DFT results

cubic niobium monoxide (NbO) in Pm3̄m, uniaxially strained by +1.5% along [111], zero transverse strain
functional: PET-OMAD-S (machine-learned potential)
strain energy E_s: 2.862 meV per atom
stress along the uniaxial loading direction (positive for tension): 5.002 GPa

FeBiO4 in I41/a
functional: r2SCAN-L
magnetic moment per atom: 0.50 Bohr magnetons per atom